Calculated properties

We ran harmonic transition-state theory on rev-vdW-DF2 on the reaction CHNH* → CH* + NH* on Sc/Si-terminated ScSi(010) (axes c < a < b) (remark: this method missed its lab check on barriers) and found that its log₁₀ of the forward rate constant k_f (s⁻¹) at 200 °C is 1.2, its log₁₀ of the forward rate constant k_f (s⁻¹) at 300 °C is 3.4, its log₁₀ of the forward rate constant k_f (s⁻¹) at 400 °C is 4.9 and its log10 of the reverse rate coefficient in s⁻¹ per surface site at 300 °C, for unit coverages of the reacting species is 1.7.
We ran harmonic transition-state theory on r2SCAN+rVV10//rev-vdW-DF2 on the reaction Ir(MeCp)(cod)* → Ir(cod)* + (MeCp)* on Ir(111) precovered with 7.4 O per nm² (1.61 nm² cell, cod: 1,5-cyclooctadiene) (remark: the same calculation in rev-vdW-DF2 missed its lab check on clean surfaces' barriers; includes a transfer of charge that depends on the cell, and is probably overstated; DFT didn't follow the whole path; may be too fast, as any rise to the separated fragments isn't counted) and found that its log₁₀ of the forward rate constant k_f (s⁻¹) at 200 °C is -2.6, its log₁₀ of the forward rate constant k_f (s⁻¹) at 300 °C is 0.1 and its log₁₀ of the forward rate constant k_f (s⁻¹) at 400 °C is 2.0.
When the splitting of surface-bound Ti(CH3) into surface-bound Ti(CH2) and one hydrogen adatom on the silicon/titanium-terminated (131) face of C54 TiSi2 (a-axis shortest, c-axis longest) is calculated with harmonic transition-state theory on r2SCAN+rVV10//rev-vdW-DF2 (remark: the same calculation in rev-vdW-DF2 missed its lab check on barriers), the log₁₀ of the forward rate constant k_f (s⁻¹) at 200 °C is 1.8, the log₁₀ of the forward rate constant k_f (s⁻¹) at 300 °C is 3.6, the log₁₀ of the forward rate constant k_f (s⁻¹) at 400 °C is 4.9 and the log10 of the reverse rate coefficient in s⁻¹ per surface site at 300 °C, for unit coverages of the reacting species is 8.8.
When the reaction Rh(hfac)(CO)2* → Rh(hfac)(CO)* + CO* on Rh(211) precovered with 5.6 CO per nm² (1.78 nm² cell, hfac: hexafluoroacetylacetonate) is calculated with harmonic transition-state theory on RPBE//rev-vdW-DF2 (remark: may be too fast, as any rise to the separated fragments isn't counted; the reactant is unbound in this method, so this means little), the log₁₀ of the forward rate constant k_f (s⁻¹) at 200 °C is 6.6, the log₁₀ of the forward rate constant k_f (s⁻¹) at 300 °C is 7.7 and the log₁₀ of the forward rate constant k_f (s⁻¹) at 400 °C is 8.5.
When SiHCl3(ads) → SiHCl2(ads) + Cl(ads) on Si-terminated NiSi2(111) at an Cl precoverage of 8.7 nm⁻² (lateral cell area: 1.15 nm²) is calculated with harmonic transition-state theory on rev-vdW-DF2 (remark: this method missed its lab check on clean surfaces' barriers; the surface itself rearranges; the barrier may be too high, as the path starts above the reactants' lowest state; the layer rearranges into a higher form than its reference, and a lower one may exist), the log₁₀ of the forward rate constant k_f (s⁻¹) at 200 °C is -18.6, the log₁₀ of the forward rate constant k_f (s⁻¹) at 300 °C is -13.3 and the log₁₀ of the forward rate constant k_f (s⁻¹) at 400 °C is -9.6.
We ran harmonic transition-state theory on r2SCAN+rVV10//rev-vdW-DF2 on the bond-breaking step that turns adsorbed SiCl2CH3 into adsorbed SiClCH3 plus chlorine adatom on Co/Si-terminated CoSi2(110) (remark: the same calculation in rev-vdW-DF2 missed its lab check on barriers) and found that its log₁₀ of the forward rate constant k_f (s⁻¹) at 200 °C is 10.2, its log₁₀ of the forward rate constant k_f (s⁻¹) at 300 °C is 10.5, its log₁₀ of the forward rate constant k_f (s⁻¹) at 400 °C is 10.8 and its log10 of the reverse rate coefficient in s⁻¹ per surface site at 300 °C, for unit coverages of the reacting species is 9.9.
When the reaction Ni(CH3CH(CH3)NC(CH3)NC(CH3)CH3)(iPr-amd)* → Ni(iPr-amd)* + CH3CH(CH3)NC(CH3)NC(CH3)CH3* on Al-terminated Ni2Al3(10-11) (iPr-amd: N,N'-diisopropylacetamidinate) is calculated with harmonic transition-state theory on optB88-vdW//rev-vdW-DF2 (remark: the same calculation in rev-vdW-DF2 missed its lab check on barriers; the saddle has no imaginary mode on a rigid slab), the log₁₀ of the forward rate constant k_f (s⁻¹) at 200 °C is 7.4, the log₁₀ of the forward rate constant k_f (s⁻¹) at 300 °C is 8.3, the log₁₀ of the forward rate constant k_f (s⁻¹) at 400 °C is 9.0 and the log10 of the reverse rate coefficient in s⁻¹ per surface site at 300 °C, for unit coverages of the reacting species is -4.0.
When conversion of the ring species cyclo[CH2CH2CH2CH2CH]* to cyclo[CH2CH2CH2CHCH]* with release of H* onto Pt(111) is calculated with harmonic transition-state theory on optB88-vdW//rev-vdW-DF2 (remark: the same calculation in rev-vdW-DF2 missed its lab check on barriers), the log₁₀ of the forward rate constant k_f (s⁻¹) at 200 °C is 7.4, the log₁₀ of the forward rate constant k_f (s⁻¹) at 300 °C is 8.4, the log₁₀ of the forward rate constant k_f (s⁻¹) at 400 °C is 9.1 and the log10 of the reverse rate coefficient in s⁻¹ per surface site at 300 °C, for unit coverages of the reacting species is 5.0.
When the reaction Al(CH3)* → Al* + CH3* on Al/Cu-terminated θ-CuAl2(101) is calculated with harmonic transition-state theory on rev-vdW-DF2 (remark: this method missed its lab check on barriers), the log₁₀ of the forward rate constant k_f (s⁻¹) at 200 °C is 3.6, the log₁₀ of the forward rate constant k_f (s⁻¹) at 300 °C is 5.0, the log₁₀ of the forward rate constant k_f (s⁻¹) at 400 °C is 6.0 and the log10 of the reverse rate coefficient in s⁻¹ per surface site at 300 °C, for unit coverages of the reacting species is 6.3.
When the reaction Ru(hfac)2(CO)2* → Ru(hfac)(CO)2* + hfac* on Ru(0001) precovered with 15.7 Zn per nm² (1.59 nm² cell, hfac: hexafluoroacetylacetonate) is calculated with harmonic transition-state theory on RPBE//rev-vdW-DF2 (remark: DFT didn't follow the whole path; may be too fast, as any rise to the separated fragments isn't counted; the reactant is unbound in this method, so this means little), the log₁₀ of the forward rate constant k_f (s⁻¹) at 200 °C is -7.2, the log₁₀ of the forward rate constant k_f (s⁻¹) at 300 °C is -3.6 and the log₁₀ of the forward rate constant k_f (s⁻¹) at 400 °C is -1.0.
When the step in which adsorbed CH2CHCHO and adsorbed O react to give adsorbed CH2CHCO and adsorbed OH on Ni(111) is calculated with harmonic transition-state theory on RPBE//rev-vdW-DF2, the log10 of the site-normalized forward rate constant in s⁻¹ at unit coverages, 200 °C is -0.2, the log10 of the site-normalized forward rate constant in s⁻¹ at unit coverages, 300 °C is 2.1, the log10 of the site-normalized forward rate constant in s⁻¹ at unit coverages, 400 °C is 3.8 and the log10 of the reverse rate coefficient in s⁻¹ per surface site at 300 °C, for unit coverages of the reacting species is 3.3.
When the Langmuir–Hinshelwood step WF6* + AlH2* → WF5* + AlH2F* on W(110) is calculated with harmonic transition-state theory on rev-vdW-DF2 (remark: this method missed its lab check on barriers; an adsorbed state has a lower form, perhaps behind a barrier; the path may rise further; only an estimate, as no saddle converged), the log10 of the site-normalized forward rate constant in s⁻¹ at unit coverages, 200 °C is 1.9, the log10 of the site-normalized forward rate constant in s⁻¹ at unit coverages, 300 °C is 3.7 and the log10 of the site-normalized forward rate constant in s⁻¹ at unit coverages, 400 °C is 5.0.
When the loss of one H atom from a ligand of adsorbed Mo(acac)2 yielding Mo(CH3C(O)CHC(CH2)O)(acac)* and H* on Mo(111) (acac: acetylacetonate) is calculated with harmonic transition-state theory on rev-vdW-DF2 (remark: this method missed its lab check on barriers), the log₁₀ of the forward rate constant k_f (s⁻¹) at 200 °C is 6.4, the log₁₀ of the forward rate constant k_f (s⁻¹) at 300 °C is 7.7, the log₁₀ of the forward rate constant k_f (s⁻¹) at 400 °C is 8.5 and the log10 of the reverse rate coefficient in s⁻¹ per surface site at 300 °C, for unit coverages of the reacting species is 3.8.
When loss of one Br atom from adsorbed SiBrI to the surface, forming SiI* and Br*, on Si-terminated Mo5Si3(110) is calculated with harmonic transition-state theory on RPBE//rev-vdW-DF2, the log₁₀ of the forward rate constant k_f (s⁻¹) at 200 °C is 6.1, the log₁₀ of the forward rate constant k_f (s⁻¹) at 300 °C is 7.3, the log₁₀ of the forward rate constant k_f (s⁻¹) at 400 °C is 8.1 and the log10 of the reverse rate coefficient in s⁻¹ per surface site at 300 °C, for unit coverages of the reacting species is 3.8.
When the TaI5* + Al* → TaI4* + AlI* step on Al-terminated Al3Ta(110) bearing an Al precoverage of 17.2 atoms per nm² (lateral cell area: 1.4 nm²) is calculated with harmonic transition-state theory on RPBE//rev-vdW-DF2 (remark: the surface itself rearranges; close to its periodic image, so may depend on the cell's size; the barrier may be too low, as DFT didn't follow the whole path; a lower minimum lies just before the saddle; DFT didn't follow the whole path; may be too fast, as any rise to the separated fragments isn't counted), the log10 of the site-normalized forward rate constant in s⁻¹ at unit coverages, 200 °C is 9.1, the log10 of the site-normalized forward rate constant in s⁻¹ at unit coverages, 300 °C is 9.7 and the log10 of the site-normalized forward rate constant in s⁻¹ at unit coverages, 400 °C is 10.2.
We ran harmonic transition-state theory on rev-vdW-DF2 on the reaction Ti(CH3NCH2)(N(CH3)2)Cl2* → Ti(N(CH3)2)Cl2* + CH3NCH2* on Si/Ti-terminated Ti5Si3(0001) (remark: this method missed its lab check on barriers; the program warned about an electronic state) and found that its log₁₀ of the forward rate constant k_f (s⁻¹) at 200 °C is 12.0, its log₁₀ of the forward rate constant k_f (s⁻¹) at 300 °C is 12.1, its log₁₀ of the forward rate constant k_f (s⁻¹) at 400 °C is 12.2 and its log10 of the reverse rate coefficient in s⁻¹ per surface site at 300 °C, for unit coverages of the reacting species is 2.0.
We ran harmonic transition-state theory on rev-vdW-DF2 on the reaction Zr(cyclo[CCHCHCHCH])Cl3* → ZrCl3* + cyclo[CCHCHCHCH]* on Si-terminated ZrSi2(021) (axes c < a < b) (remark: this method missed its lab check on barriers; close to its periodic image, so may depend on the cell's size; DFT didn't follow the whole path) and found that its log₁₀ of the forward rate constant k_f (s⁻¹) at 200 °C is 3.1, its log₁₀ of the forward rate constant k_f (s⁻¹) at 300 °C is 4.6, its log₁₀ of the forward rate constant k_f (s⁻¹) at 400 °C is 5.7 and its log10 of the reverse rate coefficient in s⁻¹ per surface site at 300 °C, for unit coverages of the reacting species is 2.7.
We ran harmonic transition-state theory on RPBE//rev-vdW-DF2 on the reaction Ni(dmap)2* → Ni(dmap)* + dmap* on Al/Ni-terminated NiAl(110) precovered with 21.9 Ni per nm² (1.64 nm² cell, dmap: 1-dimethylamino-2-propoxide) (remark: may include the slab's own magnetism; the program warned about an electronic state; DFT didn't follow the whole path; may be too fast, as any rise to the separated fragments isn't counted) and found that its log₁₀ of the forward rate constant k_f (s⁻¹) at 200 °C is 12.4, its log₁₀ of the forward rate constant k_f (s⁻¹) at 300 °C is 12.6, its log₁₀ of the forward rate constant k_f (s⁻¹) at 400 °C is 12.6 and its log10 of the reactive sticking coefficient at 300 °C is -1.2.
When the reaction SiI2OCH(CH2N(CH3)2)(CH3)* → dmap* + SiI2* on Ni/Si-terminated NiSi(010) (axes b < a < c) (dmap: 1-dimethylamino-2-propoxide) is calculated with harmonic transition-state theory on r2SCAN+rVV10//rev-vdW-DF2 (remark: the same calculation in rev-vdW-DF2 missed its lab check on barriers; the surface itself rearranges), the log₁₀ of the forward rate constant k_f (s⁻¹) at 200 °C is 6.7, the log₁₀ of the forward rate constant k_f (s⁻¹) at 300 °C is 7.8, the log₁₀ of the forward rate constant k_f (s⁻¹) at 400 °C is 8.5 and the log10 of the reverse rate coefficient in s⁻¹ per surface site at 300 °C, for unit coverages of the reacting species is 1.3.
We ran harmonic transition-state theory on rev-vdW-DF2 on the reaction HfHCp(NH)* → HfH(NH)* + (Cp)* on Hf/N-terminated HfN(100) (remark: this method missed its lab check on barriers; the saddle has no imaginary mode on a rigid slab; a much lower path may exist; DFT didn't follow the whole path) and found that its log₁₀ of the forward rate constant k_f (s⁻¹) at 200 °C is -4.4, its log₁₀ of the forward rate constant k_f (s⁻¹) at 300 °C is -1.4, its log₁₀ of the forward rate constant k_f (s⁻¹) at 400 °C is 0.8 and its log10 of the reverse rate coefficient in s⁻¹ per surface site at 300 °C, for unit coverages of the reacting species is 6.3.
We ran harmonic transition-state theory on optB88-vdW//rev-vdW-DF2 on the reaction of adsorbed Si3H8 with adsorbed F to give adsorbed SiH3SiH2SiH2 and HF on the Si-terminated hexagonal MoSi2(10-11) surface (remark: the same calculation in rev-vdW-DF2 missed its lab check on barriers; the surface itself rearranges) and found that its log10 of the site-normalized forward rate constant in s⁻¹ at unit coverages, 200 °C is -4.9, its log10 of the site-normalized forward rate constant in s⁻¹ at unit coverages, 300 °C is -1.9 and its log10 of the site-normalized forward rate constant in s⁻¹ at unit coverages, 400 °C is 0.2.
When the dissociation of adsorbed Al(C2H5)3 into adsorbed Al(C2H5)2 and C2H5 on the Al/Sc-terminated Al3Sc(111) surface already bearing 5.2 C2H5 per nm² (lateral cell area: 1.16 nm²) is calculated with harmonic transition-state theory on RPBE//rev-vdW-DF2 (remark: the layer rearranges into a higher form than its reference, and a lower one may exist; may be too fast, as any rise to the separated fragments isn't counted; the reactant is unbound in this method, so this means little), the log₁₀ of the forward rate constant k_f (s⁻¹) at 200 °C is -28.6, the log₁₀ of the forward rate constant k_f (s⁻¹) at 300 °C is -21.9 and the log₁₀ of the forward rate constant k_f (s⁻¹) at 400 °C is -17.3.
We ran harmonic transition-state theory on rev-vdW-DF2 on Zr(CH3CH(CH2)CH3)I3* -> ZrI3* + CH3CH(CH2)CH3* on D023-ZrAl3(110), Al terminated (remark: this method missed its lab check on barriers; close to its periodic image, so may depend on the cell's size) and found that its log₁₀ of the forward rate constant k_f (s⁻¹) at 200 °C is 6.4, its log₁₀ of the forward rate constant k_f (s⁻¹) at 300 °C is 7.5, its log₁₀ of the forward rate constant k_f (s⁻¹) at 400 °C is 8.4 and its log10 of the reverse rate coefficient in s⁻¹ per surface site at 300 °C, for unit coverages of the reacting species is 7.8.
We ran harmonic transition-state theory on r2SCAN+rVV10//rev-vdW-DF2 on SiH3Cl(ads) → SiH2Cl(ads) + H(ads) over Cp-precovered (1.9 per nm²) Co/Si-terminated CoSi(100) (lateral cell area: 1.56 nm²) (remark: the same calculation in rev-vdW-DF2 missed its lab check on clean surfaces' barriers; it may split as it lands; the slab's lower magnetic state isn't used) and found that its log₁₀ of the forward rate constant k_f (s⁻¹) at 200 °C is 8.4, its log₁₀ of the forward rate constant k_f (s⁻¹) at 300 °C is 9.3 and its log₁₀ of the forward rate constant k_f (s⁻¹) at 400 °C is 10.0.
When the reaction Si2H6* → SiH3SiH2* + H* on Si-terminated PtSi(011) (axes b < a < c) precovered with 4.4 PF3 per nm² (1.58 nm² cell) is calculated with harmonic transition-state theory on optB88-vdW//rev-vdW-DF2 (remark: the same calculation in rev-vdW-DF2 missed its lab check on clean surfaces' barriers; the layer rearranges into a lower form than its reference; the layer has a lower arrangement that the search missed; the barrier may be too high, as the path starts above the reactants' lowest state; counts from the reactant's rearranged layer; the top may be too high, as its layer is in a higher form than the reactant's; the search may have missed a lower arrangement of the layer), the log₁₀ of the forward rate constant k_f (s⁻¹) at 200 °C is -3.0, the log₁₀ of the forward rate constant k_f (s⁻¹) at 300 °C is -0.5 and the log₁₀ of the forward rate constant k_f (s⁻¹) at 400 °C is 1.2.
We ran harmonic transition-state theory on optB88-vdW//rev-vdW-DF2 on the splitting of surface-bound SiCl2 into adsorbed SiCl and one chlorine adatom on the silicon-terminated (110) face of Mo3Si precovered with 14.8 fluorine atoms per square nanometer (lateral cell area: 1.35 nm²) (remark: the same calculation in rev-vdW-DF2 missed its lab check on clean surfaces' barriers; the surface itself rearranges; the layer rearranges into a lower form than its reference; the layer has a lower arrangement that the search missed; the barrier may be too high, as the path starts above the reactants' lowest state; counts from the reactant's rearranged layer; the top may be too high, as its layer is in a higher form than the reactant's; may include a further rebuilding of the surface; only an estimate, as no saddle converged) and found that its log₁₀ of the forward rate constant k_f (s⁻¹) at 200 °C is -2.1, its log₁₀ of the forward rate constant k_f (s⁻¹) at 300 °C is 0.3 and its log₁₀ of the forward rate constant k_f (s⁻¹) at 400 °C is 1.9.
We ran harmonic transition-state theory on rev-vdW-DF2 on the reaction Ti(CH3)(NH2)Cp2* → Ti(NH2)Cp2* + CH3* on N/Ti-terminated TiN(100) (remark: this method missed its lab check on barriers; only an estimate, as no saddle converged) and found that its log₁₀ of the forward rate constant k_f (s⁻¹) at 200 °C is 8.7, its log₁₀ of the forward rate constant k_f (s⁻¹) at 300 °C is 9.4, its log₁₀ of the forward rate constant k_f (s⁻¹) at 400 °C is 9.9 and its log10 of the reverse rate coefficient in s⁻¹ per surface site at 300 °C, for unit coverages of the reacting species is 3.3.
We ran harmonic transition-state theory on optB88-vdW//rev-vdW-DF2 on the Si2Cl6* → 2 SiCl3* step on the Si-terminated NbSi2(10-12) surface at a precoverage of 3.3 N(CH3)2 per nm² (lateral cell area: 1.53 nm²) (remark: the same calculation in rev-vdW-DF2 missed its lab check on clean surfaces' barriers; an adsorbed state may be short-lived; the surface itself rearranges; the layer rearranges into a higher form than its reference, and a lower one may exist; the search may have missed a lower arrangement of the layer; a lower path, on which other bonds change too, may exist; only an estimate, as no saddle converged; may be too fast, as any rise to the separated fragments isn't counted) and found that its log₁₀ of the forward rate constant k_f (s⁻¹) at 200 °C is -9.8, its log₁₀ of the forward rate constant k_f (s⁻¹) at 300 °C is -6.2 and its log₁₀ of the forward rate constant k_f (s⁻¹) at 400 °C is -3.6.
When the step Al(C2H5)3* + CuI* → Al(C2H5)3I* + Cu* on the η2-CuAl(001) surface terminated by Al/Cu (setting b < c < a) is calculated with harmonic transition-state theory on RPBE//rev-vdW-DF2 (remark: only an estimate, as no saddle converged), the log10 of the site-normalized forward rate constant in s⁻¹ at unit coverages, 200 °C is 4.5, the log10 of the site-normalized forward rate constant in s⁻¹ at unit coverages, 300 °C is 5.8, the log10 of the site-normalized forward rate constant in s⁻¹ at unit coverages, 400 °C is 6.8 and the log10 of the reverse rate coefficient in s⁻¹ per surface site at 300 °C, for unit coverages of the reacting species is 10.2.
We ran harmonic transition-state theory on RPBE//rev-vdW-DF2 on the reaction Al(Cp)* → Al* + (Cp)* on Al/Ru-terminated RuAl(110) (remark: an adsorbate's ring lies on the surface, and has nearly left its metal) and found that its log₁₀ of the forward rate constant k_f (s⁻¹) at 200 °C is 10.8, its log₁₀ of the forward rate constant k_f (s⁻¹) at 300 °C is 11.4 and its log₁₀ of the forward rate constant k_f (s⁻¹) at 400 °C is 11.7.
We ran harmonic transition-state theory on r2SCAN+rVV10//rev-vdW-DF2 on the reaction RuCl4* + H* → RuCl3* + HCl* on Ru/Si-terminated CsCl-type RuSi(110) precovered with 12.3 H per nm² (0.97 nm² cell) (remark: the same calculation in rev-vdW-DF2 missed its lab check on clean surfaces' barriers; the surface itself rearranges; the layer rearranges into a higher form than its reference, and a lower one may exist; may be too fast, as any rise to the separated fragments isn't counted) and found that its log10 of the site-normalized forward rate constant in s⁻¹ at unit coverages, 200 °C is 7.6, its log10 of the site-normalized forward rate constant in s⁻¹ at unit coverages, 300 °C is 8.7 and its log10 of the site-normalized forward rate constant in s⁻¹ at unit coverages, 400 °C is 9.5.